First-principles data

Crystal, Symmetry, Case, Functional, PAW-sphere p spin population of the atom [electrons]
h-BN, #194, "Si on the B site adjacent to Si on the B site, at the measured lattice, charge +1, spin 1/2, about C1 symmetry, nucleus: N with 2 B at 1.43 to 1.44 Å and 1 Si at 1.70 Å, 1.7 Å from the atom with the most spin", HSE, 0.036
A-La2O3, -, "Cr on the La site, charge 0, spin 3/2, about Cs symmetry, nucleus: O with 1 Cr at 1.86 Å and 3 La at 2.37 to 2.39 Å, 1.86 Å from the atom with the most spin", HSE, 0.013